Computed values

| Compound | Case | Method | Remark | Result |
|---|---|---|---|---|
| an O vacancy with added NH near the interface of amorphous SiO2 on amorphous InGaZnO4 | 1.3 Å into the amorphous InGaZnO4 from interface 1 | TASK | one site in one model; one charge is only metastable; the glass itself may hold the carrier; includes a wider rearrangement of the stack; the same calculation in HSE06 missed its lab check | transition level above valence band of amorphous InGaZnO4 (+1/0) -0.14 eV |
| O vacancy with added Se near the amorphous Al2O3/amorphous InGaZnO4 interface | 0.6 Å into the a-Al2O3 from interface 1 | TASK | one site in one model; one charge is only metastable; includes a wider rearrangement of the stack; the same calculation in HSE06 missed its lab check | transition level above valence band of amorphous InGaZnO4 (+3/+2) 0.22 eV |